A (001)-oriented surface of Ni4Cu4Zn (space group I4/mmm, no. 139) (7.1 Å thick film) was studied in DFT (PBEsol), where its specific surface energy equals 2.18 J/m2.